Calculated properties

compound, space group, method, result
tetragonal CsRbS, No. 131, PET-OMAD-S (machine-learned potential), Hill shear modulus 3.94 GPa; isotropic Young's modulus in the Voigt–Reuss–Hill (VRH) scheme 10.99 GPa; stiffness matrix element C11 23.25 GPa; stiffness matrix element C12 16.60 GPa; stiffness matrix element C13 12.83 GPa; stiffness matrix element C33 28.01 GPa
rhombohedral SrAgZnGa, No. 160, MACE-MPA-0 (machine-learned potential), Hill shear modulus 19.53 GPa; isotropic Young's modulus in the Voigt–Reuss–Hill (VRH) scheme 50.22 GPa; stiffness matrix element C11 79.13 GPa; stiffness matrix element C12 33.37 GPa; stiffness matrix element C13 18.84 GPa; stiffness matrix element C33 58.79 GPa
orthorhombic BaCdMgTe3, No. 63, PET-MAD-S 1.6 (machine-learned potential), Hill shear modulus 13.78 GPa; isotropic Young's modulus in the Voigt–Reuss–Hill (VRH) scheme 36.07 GPa; Hill-averaged Poisson ratio 0.309; polycrystalline longitudinal elastic wave velocity vl 2.993 km/s; polycrystalline shear wave velocity 1.573 km/s; θD from elastic constants 163.9 K
cubic Zr3VO, No. 221, PET-OMat-S (machine-learned potential), Hill shear modulus 39.68 GPa; isotropic Young's modulus in the Voigt–Reuss–Hill (VRH) scheme 106.8 GPa; stiffness matrix element C11 159.1 GPa; stiffness matrix element C12 93.07 GPa; stiffness matrix element C44 44.87 GPa; Hill-averaged Poisson ratio 0.345
cubic NiIn2, No. 225, SevenNet-l3i5 (machine-learned potential), Hill shear modulus 22.14 GPa; isotropic Young's modulus in the Voigt–Reuss–Hill (VRH) scheme 60.59 GPa; stiffness matrix element C11 114.2 GPa; stiffness matrix element C12 57.85 GPa; stiffness matrix element C44 18.82 GPa; Hill-averaged Poisson ratio 0.368
tetragonal Pt6InGe, No. 121, MACE-MPA-0 (machine-learned potential), Hill shear modulus 21.19 GPa; isotropic Young's modulus in the Voigt–Reuss–Hill (VRH) scheme 61.33 GPa; stiffness matrix element C11 275.2 GPa; stiffness matrix element C12 140.2 GPa; stiffness matrix element C13 172.8 GPa; stiffness matrix element C33 225.9 GPa
hexagonal HfTaCSb, No. 186, PET-OMat-S (machine-learned potential), Hill shear modulus 76.61 GPa; isotropic Young's modulus in the Voigt–Reuss–Hill (VRH) scheme 198.6 GPa; stiffness matrix element C11 238.6 GPa; stiffness matrix element C12 90.88 GPa; stiffness matrix element C13 143.7 GPa; stiffness matrix element C33 237.0 GPa
orthorhombic ScTiRh4Ge4, No. 65, PET-OMAD-S (machine-learned potential), Hill shear modulus 39.57 GPa; isotropic Young's modulus in the Voigt–Reuss–Hill (VRH) scheme 109.4 GPa; largest normal-mode wavenumber at the simulation cell's Brillouin-zone center 334.4 cm⁻¹; energy relative to the composition-weighted average of ScRh2Ge2 and TiRh2Ge2 in their I4/mmm forms -0.742 meV/atom; Hill-averaged Poisson ratio 0.383; polycrystalline longitudinal elastic wave velocity vl 5.011 km/s